DFT-r2SCAN gives the recoil ejection of SiBr from the surface of HBr/Si(100) at a coverage of 3.4 HBr per nm² (starting from the clean p(2×2) buckled-dimer surface) (T = 0 K, supercell area 1.18 nm², outward normal recoil of the whole SiBr species, with its Si atom 2.07 Å deeper than the topmost atom and 3 Si–Si bonds to the surface) (remark: Bader's method divides the host's own bonds unreliably) a pre-kick Bader charge of the kicked Si of 0.52 e and an average QTAIM charge of the Si atoms directly bonded to it before the impulse of 0.28 e.